Simulation summary

When an ordered monolayer of the thiol C11H22S (R-SH → RS* + H*, R = undec-10-enyl, H* on a surface anion) on bare m-HfO2(-111) surface (surface density 4.58 molecules per nm², 2 in each cell) is calculated with optB88-vdW on rev-vdW-DF2 geometries (remark: this kind of calculation missed its lab check; such changes were mostly too negative; protons moved, so the layer isn't quite the equation's product), the work function change upon coating (vacuum level shift, no band bending) is -0.47 eV.
When an ordered monolayer of the phosphonic acid C8H19O3P (R-PO(OH)2 → RPO3H* + ½ H2, R = octyl) on bare W(110) surface (surface density 4.72 molecules per nm², 1 in each cell) is calculated with BEEF-vdW on rev-vdW-DF2 geometries (remark: this kind of calculation missed its lab check; such changes were mostly too negative), the work-function modification Δϕ due to the coating is -3.03 eV.
When an ordered monolayer of the alcohol C12H26O (R-OH → RO* + ½ H2, R = dodecyl) on bare Cu(111) (3.64 molecules per nm², 1 per cell) is calculated with rev-vdW-DF2 (remark: this kind of calculation missed its lab check; such changes were mostly too negative), the work-function modification Δϕ due to the coating is -1.51 eV.
When an ordered monolayer of the amine C18H39N (R-NH2 → RNH2*, R = octadecyl) on bare Mo(110) surface (surface density 4.77 molecules per nm², 1 in each cell) is calculated with BEEF-vdW on rev-vdW-DF2 geometries (remark: this kind of calculation missed its lab check; such changes were mostly too negative), the work-function modification Δϕ due to the coating is -2.70 eV.
We ran optB88-vdW on rev-vdW-DF2 geometries on an ordered monolayer of the thiol C10H5F17S (R-SH → RS* + H*, R = 1H,1H,2H,2H-perfluorodecyl, H* on a surface anion) on α-Al2O3 (surface orientation (0001), no adsorbates) (surface density 3.41 molecules per nm², 2 in each cell) (remark: this kind of calculation missed its lab check; such changes were mostly too negative) and found that its work function change upon coating (vacuum level shift, no band bending) is 0.92 eV.
We ran r2SCAN+rVV10 on rev-vdW-DF2 geometries on an ordered monolayer of the amine C12H27N (R-NH2 → RNH2*, R = dodecyl) on bare Ru(0001) surface (surface density 5.29 molecules per nm², 1 in each cell) (remark: this kind of calculation missed its lab check; such changes were mostly too negative) and found that its work-function modification Δϕ due to the coating is -3.26 eV.
We ran optB88-vdW on rev-vdW-DF2 geometries on an ordered monolayer of the carboxylic acid C13H23F3O2 (R-COOH → RCOO* + H*, R = 12,12,12-trifluorododecyl, H* on a surface anion) on pristine (111) face of Cu2O (surface density 3.23 molecules per nm², 1 in each cell) (remark: this kind of calculation missed its lab check; such changes were mostly too negative; a non-stoichiometric surface may be more stable; protons moved, so the layer isn't quite the equation's product; includes a rearrangement of the surface) and found that its work function change upon coating (vacuum level shift, no band bending) is -0.53 eV.
We ran BEEF-vdW on rev-vdW-DF2 geometries on an ordered monolayer of the phosphonic acid C2H7O3P (R-PO(OH)2 → RPO3H* + H*, R = ethyl, H* on a surface anion) on bare anatase TiO2(101) slab (surface density 5.17 molecules per nm², 2 in each cell) (remark: this kind of calculation missed its lab check; such changes were mostly too negative; protons moved, so the layer isn't quite the equation's product) and found that its work function change upon coating (vacuum level shift, no band bending) is -1.53 eV.